| Compound | Case | Theory | Remark | Result |
|---|---|---|---|---|
| the reaction CH3C(O)CHC(CH2)O* → CH2C(O)CHC(CH2)O* + H* on Mo(111) | - | rev-vdW-DF2 | this method missed its lab check | transition-state energy relative to the adsorbed reactant 0.24 eV |
| the reaction (CH3)3CNH2* → CH3C(CH2)(CH3)NH2* + H* on Ru(0001) precovered with 1.9 (EtCp) per nm² | 1.59 nm² cell | rev-vdW-DF2 | this method missed its lab check on clean surfaces' barriers | transition-state energy relative to the adsorbed reactant 0.71 eV |
| splitting of an adsorbed Si2Cl6 molecule into 2 SiCl3 adspecies on Ni/Si-terminated NiSi(111) | - | rev-vdW-DF2 | this method missed its lab check; only an estimate, as no saddle converged | transition-state energy relative to the adsorbed reactant 0.71 eV; energy of the activated complex relative to the reactant in the gas phase 0.17 eV |
| dissociation of adsorbed Ti(NH)I into adsorbed Ti(NH) and I on the N/Ti-terminated TiN(100) surface | - | RPBE//rev-vdW-DF2 | - | transition-state energy relative to the adsorbed reactant 1.33 eV |
| reaction Al(hfac)(CH3)* → Al(CH3)* + hfac* on Cu(111) | hfac: hexafluoroacetylacetonate | RPBE//rev-vdW-DF2 | the top lies below the separated reactants or products | transition-state energy relative to the adsorbed reactant 1.60 eV |
| CH3NHC* dissociation to CH3NC* + H* on Ni-terminated δ-Ni2Si(100) (cell axes ordered b < a < c) | - | optB88-vdW//rev-vdW-DF2 | the same calculation in rev-vdW-DF2 missed its lab check | transition-state energy relative to the adsorbed reactant 1.05 eV |
| dissociation of adsorbed SiI3N(C(CH3)(NCH(CH3)2))(CH(CH3)2) into adsorbed iPr-amd and adsorbed SiI3 on Co/Si-terminated CoSi(100) | iPr-amd: N,N'-diisopropylacetamidinate | r²SCAN+rVV10//rev-vdW-DF2 | the same calculation in rev-vdW-DF2 missed its lab check; an adsorbate has partly split; a lower, chelated state may have been missed; only an estimate, as no saddle converged; the slab's lower magnetic state isn't used | transition-state energy relative to the adsorbed reactant 2.12 eV |
| surface reaction CH3N(C)CH2C(CH2)O_ads → CH3N(C)CH2C(CH)O_ads + H_ads on single-crystal Ni(111) | - | rev-vdW-DF2 | this method missed its lab check | transition-state energy relative to the adsorbed reactant 0.62 eV |
| the reaction SiHBr2* → SiBr2* + H* on Si-terminated Mo3Si(110) | - | r²SCAN+rVV10//rev-vdW-DF2 | the same calculation in rev-vdW-DF2 missed its lab check | transition-state energy relative to the adsorbed reactant 0.40 eV |
| elementary step Ir(C2H4)Cl2* + * → IrCl2* + C2H4* on Ir(111) | - | RPBE//rev-vdW-DF2 | - | transition-state energy relative to the adsorbed reactant 0.48 eV |
| surface reaction PFO_ads → PO_ads + F_ads on single-crystal Rh(111) | - | rev-vdW-DF2 | this method missed its lab check | transition-state energy relative to the adsorbed reactant 0.88 eV |
| reaction Cu(iPr-amd)* → Cu* + iPr-amd* on Al-terminated θ-CuAl2(001) precovered with 6.6 CH3 per nm² | 1.83 nm² cell, iPr-amd: N,N'-diisopropylacetamidinate | r²SCAN+rVV10//rev-vdW-DF2 | the same calculation in rev-vdW-DF2 missed its lab check on clean surfaces' barriers; the surface itself rearranges; the layer rearranges into a higher form than its reference, and a lower one may exist | transition-state energy relative to the adsorbed reactant 1.37 eV; energy of the activated complex relative to the reactant in the gas phase -2.23 eV; TS energy shift, covered minus clean surface, gas-referenced 1.70 eV |